DFT results

DFT (r2SCAN) gives GaMgLi in #62 a theoretical density of 3.20 g/cm^3, an E_hull (compound itself excluded from the hull) of 33 meV atom⁻¹, an atomization energy per atom of 2.27 eV/atom and a total DOS at the Fermi energy of 0.21 per eV per atom.